DFT results

| formula | symmetry | case | method | remark | result |
|---|---|---|---|---|---|
| SrF₂(110)/tetragonal BaTiO₃(100), lattice match 2 | - | - | r2SCAN+rVV10 with HSE06 band edges | - | valence offset (film less substrate) -2.39 eV; conduction offset (film less substrate) 3.39 eV |
| LiF(100)/BaMoO₄(001) | - | - | r2SCAN+rVV10 with HSE06 band edges | - | valence offset (film less substrate) -1.47 eV; conduction offset (film less substrate) 4.85 eV |
| WN(10-12) deposited on CaS(100) | - | - | r2SCAN+rVV10 | this method failed a lab check: work of separation | work of separation 1.33 J/m² |
| Y3Ni2RuAl3 | P-62m | (0001) surface, no spin | r2SCAN | - | surface energy 1.56 J/m² |
| Al(100) deposited on ZnGa₂O₄(110) | - | - | r2SCAN+rVV10 | this method failed a lab check: work of separation | work of separation 2.03 J/m² |
| Pmc21 AlInN2(010) [wurtzite (10-10)] on Pna21 ZnGeN2(100) | - | - | r2SCAN+rVV10 with HSE06 band edges | - | valence offset (film less substrate) 0.0800 eV; conduction offset (film less substrate) -0.669 eV |
| LiF(100)/CaCl₂(010) | - | - | r2SCAN+rVV10 with HSE06 band edges | - | valence offset (film less substrate) -2.32 eV; conduction offset (film less substrate) 2.49 eV |
| Nb₂AlC(0001) deposited on SrO(100) | - | - | r2SCAN+rVV10 | - | shortest distance across 1.98 Å; interface dipole 3.50 eV |
| HfC(100) deposited on hexagonal BN(0001) | - | - | r2SCAN+rVV10 | this method failed a lab check: work of separation | work of separation 0.425 J/m² |
| LiBr(100)/Bi₂TeO₅(100) | - | - | r2SCAN+rVV10 with HSE06 band edges | - | valence offset (film less substrate) -0.0124 eV; conduction offset (film less substrate) 3.03 eV |
| ordered CaSn₀.₇₅Ge₀.₂₅ | Pmm2, orthorhombic | - | r2SCAN | - | density 4.23 g/cm³; cohesive energy 3.48 eV/atom; states at Fermi level 0.38 per eV per atom |
| MgO(100) deposited on KHoS₂(10-14) | - | - | r2SCAN+rVV10 | - | work of separation 0.359 J/m²; shortest distance across 2.84 Å; interface dipole 0.321 eV |
| MgF₂(110)/RbCaF₃(100) | - | - | r2SCAN+rVV10 with HSE06 band edges | - | valence offset (film less substrate) -0.622 eV; conduction offset (film less substrate) 0.292 eV |
| YZn(100) deposited on Cu₂CdSnS₄(001) | - | - | r2SCAN+rVV10 | this method failed a lab check: work of separation | work of separation 3.44 J/m² |
| CaF₂(110) deposited on MgF₂(100) | - | - | r2SCAN+rVV10 | - | work of separation 0.706 J/m²; shortest distance across 1.93 Å; interface dipole -3.22 eV |
| MnFeN₂ (manganese iron nitride) | P-3m1, trigonal | - | r2SCAN | - | volume 8.8 Å³ per atom |
| Li₂S(111) deposited on ThO₂(111) | - | - | r2SCAN+rVV10 | - | work of separation 1.39 J/m²; shortest distance across 1.84 Å; interface dipole -0.793 eV |
| Ga(001)/cubic C(111) | - | - | r2SCAN+rVV10 with HSE06 band edges | this method failed a lab check: a barrier's change between two metals on one substrate | electron barrier 3.86 eV |
| Ga₂AsSb(110)/Os interface | - | - | r2SCAN | - | interface energy 1.40 J/m² |
| In₀.₁₈₇₅Ga₀.₈₁₂₅As₀.₂₅Sb₀.₇₅–In₀.₁₂₅Al₀.₈₇₅As₀.₁₈₇₅Sb₀.₈₁₂₅ heterointerface grown on GaSb(001) | - | - | HSE06 with spin–orbit coupling | - | electron barrier from the first layer into the second 0.780 eV; hole barrier from the first layer into the second 0.393 eV; computed first layer's gap 0.313 eV; computed second layer's gap 1.49 eV |
| Li₂S(110) deposited on RbErS₂(10-14), lattice match 2 | - | - | r2SCAN+rVV10 | - | work of separation 0.730 J/m²; shortest distance across 2.39 Å; interface dipole 0.624 eV |
| Fe₂O₃(0001) deposited on Mg₄Ta₂O₉(0001) | - | - | r2SCAN+rVV10 | - | work of separation 2.67 J/m²; shortest distance across 2.12 Å; interface dipole 1.86 eV |
| hexagonal BN(0001)/cubic ZrO₂(111) | - | - | r2SCAN+rVV10 with HSE06 band edges | - | valence offset (film less substrate) 2.03 eV; conduction offset (film less substrate) 2.55 eV |
| Pt(110)/AlInP₂(100) [zincblende (110)] | - | - | r2SCAN+rVV10 with HSE06 band edges | this method failed a lab check: a barrier's change between two metals on one substrate | electron barrier 1.20 eV; hole barrier 0.990 eV |
| Fd-3m LiGa(110) on Fm-3m MgO(100) | - | - | r2SCAN+rVV10 | - | shortest distance across 1.94 Å; interface dipole 1.14 eV |
| Pm-3m SrTiO3(100) on Fm-3m LaP(100) | - | - | r2SCAN+rVV10 with HSE06 band edges | - | valence offset (film less substrate) -3.07 eV; conduction offset (film less substrate) 0.196 eV |
| In₀.₄₃₇₅Ga₀.₅₆₂₅As–In₀.₅₆₂₅Al₀.₄₃₇₅P heterointerface grown on In₀.₂₅Ga₀.₇₅As(001) | - | - | HSE06 with spin–orbit coupling | - | electron barrier from the first layer into the second 0.610 eV; hole barrier from the first layer into the second 0.723 eV; computed first layer's gap 0.747 eV; computed second layer's gap 2.08 eV |
| ZnTe(110) deposited on SrO(100) | - | - | r2SCAN+rVV10 | - | work of separation 0.410 J/m²; shortest distance across 1.91 Å; interface dipole 1.65 eV |
| HfS₃(001)/RbH(110) | - | - | r2SCAN+rVV10 with HSE06 band edges | - | valence offset (film less substrate) -1.39 eV; conduction offset (film less substrate) -3.35 eV |
| CrO₂(110) deposited on AcH₂(110) | - | - | r2SCAN+rVV10 | - | work of separation 2.95 J/m²; shortest distance across 2.28 Å; contact potential 4.33 eV |
| intermetallic Rh₃InSn(02-21) | R-3m, rhombohedral | - | r2SCAN | - | work function 4.58 eV |
| V₃WB₂ (vanadium tungsten boride) | Amm2, orthorhombic | - | r2SCAN | - | formation energy -0.60 eV per atom |